First-principles data

According to r2SCAN+rVV10//rev-vdW-DF2, Ru(acac)2(CO)₂* → Ru(acac)(CO)₂* + acac* on Ru(0001)/Si (12.6 Si per nm²) (1.59 nm² cell, acac: acetylacetonate) (remark: the same calculation in rev-vdW-DF2 missed its lab check on clean surfaces' barriers; the surface itself rearranges; an adsorbed state may be short-lived; the layer has a lower arrangement that the search missed; the search may have missed a lower arrangement of the layer; the path may rise further; only an estimate, as no saddle converged) has an energy barrier for the surface reaction from the adsorbed initial state of 0.83 eV.
According to optB88-vdW//rev-vdW-DF2, splitting of SiF₂CH₃* into CH₃* + SiF₂* on the mixed silicon/titanium-terminated Ti₅Si₃(0001) surface (remark: the same calculation in rev-vdW-DF2 missed its lab check; the program warned about an electronic state) has an energy barrier for the surface reaction from the adsorbed initial state of 1.57 eV.